Calculated properties

Cu6Ag (Immm) by r2SCAN → nearest-neighbour Cu–Cu distance 2.51 Å, nearest-neighbour Ag–Ag distance 2.64 Å
Rb3NdAc2Te6 (C2/m) by r2SCAN+rVV10 shifted to the HSE06 gap (remark: 4f levels left out) → theoretical absorption edge offset above E_g 0.47 eV, direct absorption onset at α = 10 μm⁻¹ 2.94 eV, linear absorption coefficient (direct transitions, 589 nm) 0.00 per μm, ideal solar cell efficiency for a 0.5 μm thick absorber with direct absorption only 5.8 %